DFT results

formula; space group; case; method; adsorption energy of S by HSE06 [eV]
L12 Cu3Au; Pm-3m; (111) surface; the study of adsorption in HSE06 (starting from r2SCAN's structures); -0.91
wurtzite-derived Mg2SbN3(010) slab; Cmc21, no. 36; -; the study of adsorption in HSE06 (starting from r2SCAN+rVV10's structures); -0.40
AgIn2PN4; Pmn21; (110) surface; the study of adsorption in HSE06 (starting from r2SCAN's structures); -0.26